Computed values

Compound  Symmetry  System  Method  Remark  Result  measured
Ru  Fm-3m  -  DFT (PBE)  -  density of states within about 0.2 eV of the Fermi energy 1.113 states/eV per atom; average band velocity magnitude at EF 6.649 10⁵ m/s; Hill-averaged shear modulus GH 182.4 GPa; VRH-averaged elastic modulus E 456.6 GPa; elastic tensor component C11 467.5 GPa; elastic tensor component C12 225.8 GPa  Ru (P63/mmc): shear modulus 172 GPa, Young's modulus 414 GPa (static)
tantalum molybdenum sulfide (TaMoS₄)  P6̄m2, hexagonal  -  r2SCAN+D3(BJ)-ATM  -  average volume per atom 18.9 Å³/atom  -
ordered Mg₀.₅Zn₀.₅O  P3m1, trigonal  +1.6% uniaxial strain along [0001], other dimensions held  MACE-MPA-0 (machine-learned potential)  -  strain energy per atom 1.704 meV atom⁻¹; uniaxial stress (tension positive) 2.779 GPa  -
ordered W₀.₅Mo₀.₅Se₂  P6̄m2, hexagonal  +2% biaxial strain in the (0001) plane  PBE+D3(BJ)  doubtful  electron effective mass m* 0.57 m₀  -
KBa₄Sb₃O  I4/mcm, tetragonal  -  SevenNet-0 (machine-learned potential)  -  bulk modulus 19 GPa  -
Zn2NCl  P3m1  -  SevenNet-0+D3(BJ) (machine-learned potential)  without LO-TO splitting  highest Γ-point phonon frequency 542 1/cm  -
Nb-W-Al compound NbWAl₆  P4/mmm, tetragonal  -  DFT (PBEsol)  -  crystallographic density Dx 5.966 g/cc; mean NN distance 2.697 Å; a 3.815 Å; lattice constant c 8.390 Å; ⟨d⟩ from the Nb site to its 12 NNs 2.807 Å  -
ordered ZrSe₀.₅Te₁.₅  P3m1, trigonal  -  LAK  doubtful  density of states within about 0.2 eV of the Fermi energy 0.170 states/eV per atom  -